First-principles data

- Ge in Fd3̄m, sheared along [112̄] on (111) with all other stress components relaxed to a constant 2 GPa hydrostatic tension, stress and strain in excess of their hydrostatic values: r²SCAN ΔV/V0 at shear strain γ = 21% -0.4 %, ΔV/V0 at shear strain γ = 24.5% -0.7 %, ΔV/V0 at shear strain γ = 28% -1.2 %, ΔV/V0 at shear strain γ = 31.5% -1.9 %, ΔV/V0 at shear strain γ = 35% -2.4 %, ΔV/V0 at shear strain γ = 38.5% -3.0 %
- MoSi₂ in I4/mmm, C11b-type, [111] tensile loading, transverse and shear stresses relaxed: r²SCAN ΔV/V0 at 1% tensile strain 0.7 %, ΔV/V0 at 2.5% tensile strain 1.8 %, ΔV/V0 at 5% tensile strain 3.6 %, ΔV/V0 at 7.5% tensile strain 5.5 %, ΔV/V0 at 10% tensile strain 7.3 %
- InP in F4̄3m, under uniaxial tension along [221], all other stress components relaxed: r²SCAN ΔV/V0 at 15% tensile strain 6.9 %, ΔV/V0 at 17.5% tensile strain 7.7 %, ΔV/V0 at 20% tensile strain 8.6 %, ΔV/V0 at 22.5% tensile strain 9.5 %
- N₄Si₃ in P6₃/m, β-Si₃N₄ type, pure shear stress on the (011̄0) plane in the [21̄1̄0] direction: r²SCAN (remark: past the peak, where the crystal may have given way) ΔV/V0 at shear strain γ = 20.6% -2.3 %
- C in Fd3̄m, under equibiaxial tensile strain in the (111) plane, relaxed along the normal: r²SCAN relative volume change at 12% biaxial strain 24.4 %, relative volume change at 14% biaxial strain 28.7 %, relative volume change at 16% biaxial strain 33.1 %, relative volume change at 18% biaxial strain 37.6 %, relative volume change at 20% biaxial strain 42.1 %, relative volume change at 22% biaxial strain 46.8 %
- Cu in Fm3̄m, shear plane (110), shear direction [11̄0], remaining stresses zero: r²SCAN ΔV/V0 at shear strain γ = 15.8% 0.3 %, ΔV/V0 at shear strain γ = 17.5% 0.3 %
- GaN in P6₃mc, ordered alloy with aluminum at a site fraction x = 1/6 on the gallium sublattice, B4 parent lattice, cell formula Ga₅AlN₆, cell symmetry P31m, total charge 0, tensile axis [0001], uniaxial stress conditions: r²SCAN ΔV/V0 at 1% tensile strain 0.6 %, ΔV/V0 at 2.5% tensile strain 1.6 %, ΔV/V0 at 5% tensile strain 3.4 %, ΔV/V0 at 7.5% tensile strain 5.2 %, ΔV/V0 at 10% tensile strain 7.4 %, ΔV/V0 at 12.5% tensile strain 9.6 %
- AlN in P6₃mc, ordered alloy with zinc at a site fraction x = 1/8 on the aluminum sublattice, B4 parent lattice, cell formula Al₇ZnN₈, cell symmetry P3m1, total charge 0, tensile axis [0001], uniaxial stress conditions: r²SCAN ΔV/V0 at 1% tensile strain 0.5 %, ΔV/V0 at 2.5% tensile strain 1.4 %, ΔV/V0 at 5% tensile strain 3.1 %, ΔV/V0 at 7.5% tensile strain 5.0 %, ΔV/V0 at 10% tensile strain 6.9 %, ΔV/V0 at 12.5% tensile strain 9.1 %